Q: What does PBE give for rhombohedral ordered Mg$_{0.5}$Cd$_{0.5}$S (R$\bar{3}$m) (-1.6% [11$\bar{2}$0] uniaxial strain)?
A: The mean transverse normal strain is 0.425 %.

Task: estimate the PBEsol result for HfZrCrN3 (P3m1) (+0.75% uniaxial strain along [1-100]).
Answer: mean transverse normal strain -0.204 %

Q: What does r2SCAN give for tetragonal ordered In$_{0.75}$Ga$_{0.25}$Se (I$\bar{4}$2m) (+1.5% [001] uniaxial strain)?
A: The mean transverse normal strain is -0.412 %.

Q: What does r2SCAN give for MoN (P63/mmc) (+0.8% uniaxial strain along [0001])?
A: The mean transverse normal strain is -0.202 %.

Task: estimate the PBEsol result for MgHgSeTe (R3m) (-3% uniaxial strain along [1-100]).
Answer: mean transverse normal strain 1.098 %

Task: estimate the PBE result for rhombohedral zinc metastannate (R3c) (+0.75% [0001] uniaxial strain).
Answer: mean transverse normal strain -0.188 %

Task: estimate the r2SCAN result for hexagonal Zr$_2$Mo$_2$C$_3$Si (P6$_3$mc) (-3% [0001] uniaxial strain).
Answer: mean transverse normal strain 0.942 %

Q: What does PBEsol give for hexagonal CoCu (P$\bar{6}$m2) (-1.6% [11$\bar{2}$0] uniaxial strain) (remark: doubtful)?
A: The mean transverse normal strain is 0.525 %.

Task: estimate the PBE result for tetragonal Ca$_4$ZnO$_5$ (I4/mmm) (+3% [001] uniaxial strain).
Answer: mean transverse normal strain -0.700 %

Q: What does PBEsol give for high quartz (silicon dioxide) (+4.5% [1$\bar{1}$00] uniaxial strain)?
A: The mean transverse normal strain is -1.489 %.

Task: estimate the PBEsol result for rhombohedral CuAgBr$_2$ (R3m) (-3% [0001] uniaxial strain).
Answer: mean transverse normal strain 1.372 %

Task: estimate the PBE result for BaCaTi2O6 (Imm2) (-2% uniaxial strain along [100]).
Answer: mean transverse normal strain 0.270 %

Task: estimate the PBEsol result for tetragonal ordered Ge$_{0.5}$Si$_{0.5}$O$_2$ (P$\bar{4}$2$_1$m) (+0.5% [001] uniaxial strain).
Answer: mean transverse normal strain -0.165 %

Task: estimate the PBE+D3(BJ) result for hexagonal NbSSe (P$\bar{6}$m2) (-1.5% [0001] uniaxial strain).
Answer: mean transverse normal strain 0.105 %

Q: What does PBE give for trigonal PdAuSn$_2$ (P$\bar{3}$m1) (+0.75% [0001] uniaxial strain)?
A: The mean transverse normal strain is -0.248 %.

Task: estimate the PBE result for trigonal SnSi$_5$C$_6$ (P3m1) (+1% [0001] uniaxial strain).
Answer: mean transverse normal strain -0.100 %

Task: estimate the r2SCAN result for tetragonal Si$_2$CGe (P$\bar{4}$m2) (+1% [110] uniaxial strain).
Answer: mean transverse normal strain -0.245 %

Q: What does PBEsol give for rhombohedral ordered AlIn$_{0.5}$Ga$_{0.5}$O$_3$ (R3) (-0.8% [11$\bar{2}$0] uniaxial strain)?
A: The mean transverse normal strain is 0.237 %.

Q: What does r2SCAN give for NbMoN2 (P-3m1) (-1.5% uniaxial strain along [0001])?
A: The mean transverse normal strain is 0.403 %.

Q: What does r2SCAN give for trigonal AuCu$_5$Sn$_6$ (P$\bar{3}$m1) (-0.75% [0001] uniaxial strain)?
A: The mean transverse normal strain is 0.184 %.

Task: estimate the PBE+D3(BJ) result for trigonal MoSSe (P$\bar{3}$m1) (+1.5% [0001] uniaxial strain).
Answer: mean transverse normal strain -0.063 %

Task: estimate the PBE result for delafossite PdCoO$_2$ (R$\bar{3}$m) (+1.2% [11$\bar{2}$0] uniaxial strain).
Answer: mean transverse normal strain -0.304 %

Task: estimate the LDA result for tetragonal ordered AlAs$_{0.5}$P$_{0.5}$ (P$\bar{4}$m2) (+1.5% [001] uniaxial strain).
Answer: mean transverse normal strain -0.495 %

Task: estimate the PBEsol result for trigonal HfZrNbN$_3$ (P3m1) (+4.5% [0001] uniaxial strain).
Answer: mean transverse normal strain -1.317 %

Task: estimate the PBEsol result for hexagonal MnRhGe (P$\bar{6}$2m) (-1% [1$\bar{1}$00] uniaxial strain).
Answer: mean transverse normal strain 0.405 %

Task: estimate the PBEsol result for trigonal Sn$_2$GePb$_5$ (P3m1) (+1.5% [0001] uniaxial strain).
Answer: mean transverse normal strain -0.570 %

Q: What does PBEsol give for MgZnSi2O6 (R3) (-1.2% uniaxial strain along [11-20])?
A: The mean transverse normal strain is 0.324 %.

Task: estimate the PBE+D3(BJ) result for rhombohedral InSbSeTe$_2$ (R3m) (+0.75% [1$\bar{1}$00] uniaxial strain).
Answer: mean transverse normal strain -0.282 %

Q: What does PBE+D3(BJ) give for trigonal MgBrI (P3m1) (+1.6% [11$\bar{2}$0] uniaxial strain)?
A: The mean transverse normal strain is -0.393 %.

Q: What does PBE+D3(BJ) give for trigonal Hf$_2$TaS$_5$Se (P3m1) (+1% [1$\bar{1}$00] uniaxial strain)?
A: The mean transverse normal strain is -0.172 %.

Task: estimate the PBEsol result for GeSi4 (R3m) (+1% uniaxial strain along [0001]).
Answer: mean transverse normal strain -0.177 %

Task: estimate the PBE+D3(BJ) result for InGaSSe (P-6m2) (-3% uniaxial strain along [1-100]).
Answer: mean transverse normal strain 0.788 %